Compound	Space group	Case	Theory	Remark	Result
ordered Ba0.5Ca0.5Al3.5Ga0.5	P2	+2% (010) biaxial strain, out-of-plane dimension fixed	GGA-PBE	-	average nearest-neighbor distance ⟨dNN⟩ 2.851 Å; smallest first-neighbour distance of calcium 3.437 Å; longest Ca–X distance (X = first-shell neighbor) 3.670 Å
ordered In0.4Ga0.2Al0.4P	Cm	using the In2GaAl2As5 cell parameters	GGA-PBEsol	-	average nearest-neighbor distance ⟨dNN⟩ 2.486 Å; mean distance d_avg of the 4 nearest atoms from the P site 2.529 Å
PbSe (lead selenide)	-	free-standing 2D crystal	GGA-PBEsol	-	average nearest-neighbor distance ⟨dNN⟩ 2.794 Å; vertical distance between the top and bottom atoms 2.843 Å; lattice constant a 4.327 Å; mean distance d_avg of the 3 nearest atoms from the Pb site 2.971 Å
K2BaGeO4	C2	on the lattice of K2PbGeO4	GGA-PBEsol	-	average nearest-neighbor distance ⟨dNN⟩ 2.080 Å; mean distance d_avg of the 4 nearest atoms from the Ba site 2.498 Å
BiSbTe3	-	free-standing 2D crystal, biaxial strain ε∥ = +1.5%	GGA-PBEsol	-	average nearest-neighbor distance ⟨dNN⟩ 3.036 Å; vertical distance between the top and bottom atoms 7.347 Å; smallest first-neighbour distance of bismuth 3.057 Å; longest Bi–X distance (X = first-shell neighbor) 3.217 Å
ordered Zr0.5Ti0.5O2	Pmn21	under +6.75% shear between [100] and [010]	GGA-PBEsol	-	average nearest-neighbor distance ⟨dNN⟩ 1.884 Å; smallest first-neighbour distance of oxygen 1.791 Å; longest O–X distance (X = first-shell neighbor) 2.111 Å
TaTi3Si3Ge	Pmm2	+2.4% (001) biaxial strain, out-of-plane dimension fixed	GGA-PBEsol	-	average nearest-neighbor distance ⟨dNN⟩ 2.606 Å; smallest first-neighbour distance of silicon 2.584 Å; longest Si–X distance (X = first-shell neighbor) 2.993 Å
GeO2	C2/m	on the lattice of TiO2	GGA-PBE	-	average nearest-neighbor distance ⟨dNN⟩ 1.861 Å; first-shell ⟨d⟩ at the Ge site 1.939 Å
Mo5Si3 (pentamolybdenum trisilicide)	I4/mcm	using the Mo5Ge3 cell parameters	GGA-PBE	-	average nearest-neighbor distance ⟨dNN⟩ 2.572 Å; mean distance d_avg of the 10 nearest atoms from the Si site 2.689 Å
barium bismuth tantalum oxide (Ba2BiTaO6)	Pmm2	+4.5% (001) biaxial strain, out-of-plane dimension fixed	GGA-PBE	-	average nearest-neighbor distance ⟨dNN⟩ 2.147 Å; smallest first-neighbour distance of bismuth 2.146 Å; longest Bi–X distance (X = first-shell neighbor) 2.580 Å
CaCu2O2	I41/amd	+2% biaxial strain in the (001) plane, other dimensions held	GGA-PBE	-	average nearest-neighbor distance ⟨dNN⟩ 1.950 Å; smallest first-neighbour distance of copper 1.865 Å; longest Cu–X distance (X = first-shell neighbor) 1.865 Å
PtTe2	-	sheet	GGA-PBEsol	-	average nearest-neighbor distance ⟨dNN⟩ 2.685 Å; vertical distance between the top and bottom atoms 2.771 Å; lattice constant a 3.983 Å; mean distance d_avg of the 6 nearest atoms from the Pt site 2.685 Å
ordered Cd0.5Zn0.5Te	P3m1	+1.5% (0001) biaxial strain, out-of-plane dimension fixed	GGA-PBE	-	average nearest-neighbor distance ⟨dNN⟩ 2.752 Å; smallest first-neighbour distance of tellurium 2.696 Å; longest Te–X distance (X = first-shell neighbor) 2.877 Å
SrZrO2Br2	P4mm	on the lattice of CdZrO2Br2	PBE+D3(BJ)	-	average nearest-neighbor distance ⟨dNN⟩ 2.460 Å; mean distance d_avg of the 4 nearest atoms from the Sr site 2.460 Å
calcium lead hafnium oxide (CaPbHf2O6)	P4/mmm	using the CaPbTi2O6 cell parameters	GGA-PBE	-	average nearest-neighbor distance ⟨dNN⟩ 2.114 Å; mean distance d_avg of the 6 nearest atoms from the Hf site 1.964 Å
fcc platinum	-	-1.5% (001) biaxial strain, out-of-plane dimension fixed	GGA-PBE	-	average nearest-neighbor distance ⟨dNN⟩ 2.763 Å; smallest first-neighbour distance of platinum 2.763 Å; longest Pt–X distance (X = first-shell neighbor) 2.785 Å
ordered Hf0.5Zr0.25Ti0.25O2	C2/m	-2.25% (001) biaxial strain, out-of-plane dimension fixed	GGA-PBE	-	average nearest-neighbor distance ⟨dNN⟩ 1.998 Å; smallest first-neighbour distance of hafnium 2.038 Å; longest Hf–X distance (X = first-shell neighbor) 2.073 Å
alpha-GeTe	R3m	+3% biaxial strain in the (0001) plane, other dimensions held	GGA-PBEsol	-	average nearest-neighbor distance ⟨dNN⟩ 2.873 Å; smallest first-neighbour distance of germanium 2.873 Å; longest Ge–X distance (X = first-shell neighbor) 3.202 Å
Ti-Nb compound Ti9Nb	P-6m2	ε = +3% along [0001], all other strain components zero	r²SCAN	-	average nearest-neighbor distance ⟨dNN⟩ 2.909 Å; smallest first-neighbour distance of niobium 2.928 Å; longest Nb–X distance (X = first-shell neighbor) 3.035 Å
Si4Ge3C	P-43m	ε = +3% along [111], all other strain components zero	GGA-PBE	-	average nearest-neighbor distance ⟨dNN⟩ 2.181 Å; smallest first-neighbour distance of silicon 2.043 Å; longest Si–X distance (X = first-shell neighbor) 2.082 Å
scandium gold zirconium oxide (ScAuZr2O6)	I-42m	using the ScAgZr2O6 cell parameters	GGA-PBEsol	-	average nearest-neighbor distance ⟨dNN⟩ 2.147 Å; mean distance d_avg of the 20 nearest atoms from the Au site 3.095 Å
SnO2 (tin dioxide)	P42/nmc	-	r²SCAN	doubtful	average nearest-neighbor distance ⟨dNN⟩ 2.019 Å; mean distance d_avg of the 4 nearest atoms from the Sn site 2.019 Å
Pd	Fm-3m	-3% biaxial strain in the (001) plane, other dimensions held	r²SCAN	-	average nearest-neighbor distance ⟨dNN⟩ 2.681 Å; smallest first-neighbour distance of palladium 2.681 Å; longest Pd–X distance (X = first-shell neighbor) 2.723 Å
ordered W0.5Mo0.5Se2	-	free-standing 2D crystal, biaxial strain ε∥ = +2%	r²SCAN	-	average nearest-neighbor distance ⟨dNN⟩ 2.545 Å; vertical distance between the top and bottom atoms 3.276 Å; smallest first-neighbour distance of molybdenum 2.549 Å; longest Mo–X distance (X = first-shell neighbor) 2.556 Å
cadmium lead sulfide (Cd5PbS6)	Cm	using the Cd5HgS6 cell parameters	r²SCAN	-	average nearest-neighbor distance ⟨dNN⟩ 2.523 Å; mean distance d_avg of the 4 nearest atoms from the Pb site 2.779 Å
GaNbO4 (gallium niobate)	Cmmm	+1.5% (001) biaxial strain, out-of-plane dimension fixed	GGA-PBE	-	average nearest-neighbor distance ⟨dNN⟩ 2.003 Å; smallest first-neighbour distance of oxygen 2.001 Å; longest O–X distance (X = first-shell neighbor) 2.148 Å
LaYO3 (lanthanum yttrium oxide)	P-3m1	+3% (0001) biaxial strain, out-of-plane dimension fixed	GGA-PBEsol	-	average nearest-neighbor distance ⟨dNN⟩ 2.362 Å; smallest first-neighbour distance of oxygen 2.228 Å; longest O–X distance (X = first-shell neighbor) 3.153 Å
ordered W0.25Mo0.75Te2	P-6m2	+2.4% (0001) biaxial strain, out-of-plane dimension fixed	rev-vdW-DF2	-	average nearest-neighbor distance ⟨dNN⟩ 2.750 Å; smallest first-neighbour distance of tungsten 2.753 Å; longest W–X distance (X = first-shell neighbor) 2.753 Å
As2Se3 (arsenic triselenide)	-	free-standing 2D crystal, using the As2S3 cell parameters	GGA-PBEsol	-	average nearest-neighbor distance ⟨dNN⟩ 2.396 Å; vertical distance between the top and bottom atoms 2.924 Å; mean distance d_avg of the 2 nearest atoms from the Se site 2.427 Å
ordered Mg0.375Zn0.625O	P3m1	under +1.5% shear between [11-20] and [0001]	GGA-PBEsol	-	average nearest-neighbor distance ⟨dNN⟩ 1.970 Å; smallest first-neighbour distance of oxygen 1.961 Å; longest O–X distance (X = first-shell neighbor) 1.989 Å
silver thallium iodide (AgTlI2)	P4/mmm	using the KTlI2 cell parameters	GGA-PBE	-	average nearest-neighbor distance ⟨dNN⟩ 3.686 Å; mean distance d_avg of the 8 nearest atoms from the Ag site 3.633 Å
Na4Cl3Br	P4/mmm	on the lattice of Ag4Cl3Br	GGA-PBEsol	-	average nearest-neighbor distance ⟨dNN⟩ 2.910 Å; first-shell ⟨d⟩ at the Na site 3.049 Å